First-principles data

optB88-vdW predicts that a neutral Ge vacancy (site 3 of 7) in SnGe11 (space group Pmm2) (24-atom cell, Ge-rich) (remark: doubtful: it includes the strain energy of another functional's geometry) has an E_form of 0.93 eV.